clean TiN(100) slab, C atom (in C9H24HfN3; bonded to 3 H and N; one of 3 alike) of the adsorbed product of the step Hf(NEtMe)4 → Hf(NEtMe)3* + NEtMe*, adsorbate coverage of 0.86 per nm² by RPBE ΔSCF on r2SCAN+rVV10 geometries (remark: its lab check passed, but had no case like this; the product may have lower forms; the hole is probably overscreened in this small cell) => C 1s BE (vs. E_F, one-point calibration to experiment) 286.59 eV
wurtzite BeO (P63mc), Hf on Be's site, with the pure elements as reservoirs by r2SCAN with HSE06 band edges (remark: not converged with the cell's size; an unsure finite-size correction; not checked against measurements) => defect formation energy E^f for a mid-gap Fermi level 5.02 eV, stable charge state q at midgap E_F 2 e